DFT results

RPBE at r2SCAN's lattice predicts that oxygen-site carbon next to a copper interstitial defect in alpha-quartz SiO$_{2}$ (C1 geometry, q = 0) has an average distance between the defect C atom and 2 neighboring Si atoms of 1.764 Å.
PBEsol at r2SCAN's lattice gives substitutional arsenic next to a carbon interstitial defect in diamond cubic Si (No. 227) (Cs geometry, charge q = -1) an average distance between the defect C and its 2 neighbouring Si atoms in a supercell of 64 lattice sites sampled at a single k-point of 1.814 Å.
HSE06 at r2SCAN's lattice predicts that nitrogen-site carbon next to silicon-site germanium in β-Si$_{3}$N$_{4}$ (No. 176) (C1 geometry, q = -1) has an average distance between the defect C atom and 2 neighboring Si atoms of 1.730 Å.